Relaxed structures from a DFT study of the aqueous oxidation of the Ge-Ge bond of GeH2(OH)-GeH3 (a cluster model of germanium) by ClO⁻; 3 further explicit waters, multistep oxidation

They can include metastable forms and fragments. Learned potentials proposed many of the starting structures.

The reactants' complex (1 Cl, 2 Ge, 12 H and 5 O atoms, charge -1, singlet), relaxed in B3LYP-D4 in a continuum of water:
20
pbc="F F F"
O 0.212 1.616 -0.877
Ge 1.722 0.608 -1.066
Ge 1.244 -1.709 -0.474
O -0.983 0.902 1.368
Cl -1.945 2.167 1.974
O 1.246 0.633 2.801
O -2.502 -0.907 0.168
O -1.918 0.443 -2.248
H -0.239 1.403 -0.004
H 2.088 0.79 -2.552
H 2.818 1.234 -0.175
H 2.512 -2.569 -0.662
H 0.796 -1.815 0.996
H 0.128 -2.276 -1.373
H 0.399 0.739 2.281
H 1.694 -0.108 2.368
H -1.98 -1.723 0.171
H -1.939 -0.243 0.668
H -1.139 0.917 -1.877
H -2.216 -0.1 -1.486

The products' complex (1 Cl, 2 Ge, 12 H and 5 O atoms, charge -1, singlet), relaxed in B3LYP-D4 in a continuum of water:
20
pbc="F F F"
O 1.666 -0.304 0.846
Ge 0.366 -1.231 1.696
Ge -1.77 -1.4 -0.755
O -1.193 -0.844 0.883
Cl 1.323 2.782 1.123
O -1.721 1.848 1.375
O 1.732 -0.508 -1.88
O 0.62 2.089 -1.929
H 1.584 0.674 0.981
H 0.726 -2.7 1.471
H 0.215 -0.722 3.131
H -0.749 -2.422 -1.285
H -1.849 -0.144 -1.633
H -3.151 -2.028 -0.513
H -0.807 2.202 1.312
H -1.606 0.887 1.198
H 1.722 -0.512 -0.89
H 1.096 -1.194 -2.134
H 0.978 1.175 -1.991
H 0.818 2.353 -1.005

An intermediate (1 Cl, 2 Ge, 12 H and 5 O atoms, charge -1, singlet), relaxed in B3LYP-D4 in a continuum of water:
20
pbc="F F F"
O -1.697 -1.758 0.646
Ge -1.463 -0.107 -0.376
Ge -0.415 1.153 1.435
O -1.005 1.718 -1.556
Cl -1.479 1.622 -3.192
O 2.428 -1.125 -0.812
O 0.839 -2.497 1.079
O 1.661 1.491 -1.529
H -2.186 -1.598 1.467
H -2.95 0.149 -0.694
H -0.665 -0.851 -1.457
H 1.017 0.648 1.703
H -0.345 2.673 1.183
H -1.234 0.924 2.727
H 2.08 -0.226 -1
H 1.816 -1.527 -0.156
H 1.09 -2.157 1.951
H -0.124 -2.246 0.976
H 1.964 2.102 -0.841
H 0.668 1.613 -1.553
